Simulation summary

transition-state theory on rev-vdW-DF2//r²SCAN+rVV10 predicts that the reaction O-H* + VO(OiPr)3 → O-V(OH)(OiPr)3* (addition across a double bond) on hydroxylated α-cristobalite SiO2(101) with 4.9 single silanols per nm² (1.63 nm² slab cell) (remark: not checked against measurements) has a log10 k (s⁻¹) for barrier crossing from the adsorbed state, 100 °C of -0.7, a log10 k (s⁻¹) for barrier crossing from the adsorbed state, 200 °C of 2.1, a log10 k (s⁻¹) for barrier crossing from the adsorbed state, 300 °C of 3.9 and a log10 k (s⁻¹) for barrier crossing from the adsorbed state, 400 °C of 5.1.